| formula | symmetry | case | functional | remark | result |
|---|---|---|---|---|---|
| Ba2CoGa | R3m | on the lattice of Ba2PtGa | TM | - | density of states within about 0.2 eV of the Fermi level 1.247 states/eV per atom |
| Sb4S2Te3Se | Pm | - | PET-MAD-S 1.6+D3(BJ) (machine-learned potential) | - | bulk modulus 26 GPa |
| SnZrBa2O6 | Fm-3m | under 4 GPa | PET-MAD-S 1.6+D3(BJ) (machine-learned potential) | - | mean lattice thermal conductivity at 300 K 11.37 W/(m K); mean lattice thermal conductivity at 300 K with a single isotope of each element 11.54 W/(m K) |
| Hg2Mg2Ca | I4/mmm | - | DFT (r2SCAN) | without LO-TO splitting | top optical phonon 267 cm-1 |
| Fe6Ta3ZrHf2 | Cmmm | - | DFT (r2SCAN) | without LO-TO splitting | top optical phonon 248 cm-1 |
| HgCdMg2Te4 | P3m1 | - | DD-r²SCANH | - | calculated smallest direct gap 1.435 eV |
| SnAgF3 | P1 | - | DFT-PBEsol | - | mean electron mass 0.41 m_e |
| Mo2YLa5O12 | P1 | - | DFT-PBEsol | not the ground state | net moment 0.30 μB/atom |
| GaAlTe3 | Cc | (100) in-plane biaxial strain of +1% | HSE12s | - | volume 32.9 Å³/atom |
| NiPdGe | P4/nmm | [001] axis strained uniaxially by +1% | rev-vdW-DF2 | - | volume 14.0 Å³/atom |
| TiGe2C3 | P63mc | same cell size and shape as TiSi2C3 | DFT (r2SCAN) | - | calculated band gap 1.19 eV |
| Al4NP2As | Pmm2 | - | DFT-PBEsol | - | shear modulus (Hill average) 49.18 GPa; Young's modulus (Hill average) 126.3 GPa; Poisson's ratio (Hill average) 0.284; Vickers hardness (empirical estimate) 7.426 GPa; longitudinal speed of sound in a polycrystal 7.357 km/s |